According to DFT (PBEsol), Re3SnC in Pm-3m, No. 221 has a ΔE_f of 0.45 eV per atom. According to DFT (PBE), TiNbSi4 in Amm2 (remark: doubtful: it includes the strain energy of another functional's geometry) has a ΔE_f of -0.48 eV per atom. At the DFT (PBE) level, Li2InFeSe4 in F222, No. 22 shows a ΔE_f of -0.61 eV per atom. At the DFT (PBE) level, TaVO4 in P2/m (remark: not the ground state) shows a ΔE_f of -2.56 eV per atom. At the DFT (r2SCAN) level, ZrPd6Ge3Si3 in P-6m2, No. 187 (remark: doubtful: it includes the strain energy of another functional's geometry) shows a ΔE_f of -0.35 eV per atom. At the r²SCAN+rVV10 level, LaYNb2O8 in C2, No. 5 shows a ΔE_f of -3.49 eV per atom. At the DFT (PBE) level, Tl2LiFeF6 in P-3m1, No. 164 shows a ΔE_f of -2.20 eV per atom. At the DFT (PBE) level, V3Ga in Cmmm, No. 65 shows a ΔE_f of -0.08 eV per atom.